PBEsol run on NaNbO3 in Amm2 finished: D_calc = 4.407 g cm⁻³, average nearest-neighbor distance = 2.016 Å, cell length a = 3.912 Å, lattice constant b = 5.595 Å, lattice constant c = 5.644 Å, average nearest-neighbor distance at the 12-coordinate Na site = 2.806 Å; vs measured: NaNbO3 (natroniobite): density 4.4 g/cm³ (natural mineral, specific gravity)
PBEsol run on L12 MnNi3 in Pm-3m finished: D_calc = 8.910 g cm⁻³, average nearest-neighbor distance = 2.478 Å, cell length a = 3.505 Å, average nearest-neighbor distance at the 12-coordinate Mn site = 2.478 Å; vs measured: a = 3.59 Å (L1_2)
PBE run on Sc6InSnC2 in Fm-3m, -1% uniaxial strain parallel to [110] finished: D_calc = 4.721 g cm⁻³, average nearest-neighbor distance = 2.445 Å, minimum first-shell distance around Sc = 2.259 Å, longest Sc bond length in the first coordination shell = 2.271 Å, mean transverse strain ε_trans = 0.184 %
PBE run on Au in Im-3m finished: D_calc = 17.87 g cm⁻³, average nearest-neighbor distance = 2.875 Å, cell length a = 3.320 Å, average nearest-neighbor distance at the 8-coordinate Au site = 2.875 Å; vs measured: Au (Fm-3m): density 19.3 g/cm³ (pure)
PBEsol run on TaCrCN in P3m1 finished: D_calc = 11.21 g cm⁻³, average nearest-neighbor distance = 2.089 Å, cell length a = 2.845 Å, lattice constant c = 5.471 Å, average nearest-neighbor distance at the 6-coordinate Cr site = 2.067 Å
PBEsol run on HfCoNiSi2 in I-4m2 finished: D_calc = 8.942 g cm⁻³, average nearest-neighbor distance = 2.356 Å
PBEsol run on NiCuMg in P3m1 finished: D_calc = 6.230 g cm⁻³, average nearest-neighbor distance = 2.539 Å, cell length a = 2.706 Å, lattice constant c = 12.32 Å, average nearest-neighbor distance at the 12-coordinate Mg site = 2.665 Å
PBEsol run on BeZn3Se4 in R3m finished: D_calc = 5.138 g cm⁻³, average nearest-neighbor distance = 2.357 Å, cell length a = 3.901 Å, lattice constant c = 38.34 Å, average nearest-neighbor distance at the 4-coordinate Se site = 2.393 Å